Simulation summary

Task: estimate the r2SCAN+rVV10 result for the reaction Si-H + H2O → Si-OH + H2 of one molecule with one Si-H bond in a-SiCN:H with 39 at.% H (modeled as Si$_{36}$N$_{22}$C$_{28}$H$_{54}$) (at one 1.5 Å bond picked as typical, with the attacked Si bonded to 1 H, 1 N and 2 C, and the leaving H to 1 Si, in the product) (remark: the glass is a bond-switching model).
Answer: Bader atomic charge Q of the attacked silicon centre 2.93 e and Bader charge q of the O from the incoming molecule -1.44 e